First-principles data

1. Si(100)-2×1 with the dangling bond of every dimer atom saturated by one H, etch step H2O2(g) → H2O (near the surface, with no covalent bond to it) + O (on the site's neighbour Si and a further Si), with the surface's Si-Si and As-Si parted (the first reaction of H2O2 near the Si-Si back bond of (*Si)2(*SiH)SiH; doped with As; As in place of a subsurface Si, two bonds from the site), 1.18 nm² surface cell: RPBE//r2SCAN+rVV10 (remark: not checked against measurements; a state is metallic, and so sensitive to the k-mesh) adsorption energy before reaction (negative if bound) 0.14 eV
2. amorphous SiO2 surface with 4.1 OH groups per square nanometer, reaction O-H* + SiH3(NiPr2) → O-SiH2(NiPr2)* + H2 (first ligand exchange), 1.45 nm² supercell: RPBE//r2SCAN+rVV10 (remark: not checked against measurements; one patch of a glass that a learned potential made) adsorption energy before reaction (negative if bound) 0.29 eV
3. Ge(111), with one H on each top Ge atom, etch step (*Ge)SiI3 + HCl(g) → *GeH + SiI3Cl(g) (HCl breaking the last Si-Ge back bond), 1.25 nm² cell: RPBE//r2SCAN+rVV10 (remark: not checked against measurements) adsorption energy before reaction (negative if bound) 0.06 eV, reaction energy (from the separated reactants to the separated products) -0.91 eV, reaction energy (from the separated reactants to the adsorbed products, before desorption) -0.70 eV, desorption energy of the gaseous product -0.21 eV
4. amorphous Si3N4 with 4.3 NH2 and 4.3 NH per nm², etch step (*N)2(*NH)Si(NH2) + HCl(g) → (*N)2(*NH)SiCl + NH3(g) (HCl replacing NH2), at the Si that starts bonded to N at 1.71, N at 1.71, N at 1.81 and N at 1.85 Å, whose 1.71 Å bond breaks, 1.16 nm² cell: HSE06-D3(BJ)//r2SCAN+rVV10 (remark: not checked against measurements; a proton is already shared or passed in the adsorbed state; one patch of a glass that a learned potential made; one site of one small amorphous model; the surface is metastable, as it has a lower form) adsorption energy before reaction (negative if bound) -1.23 eV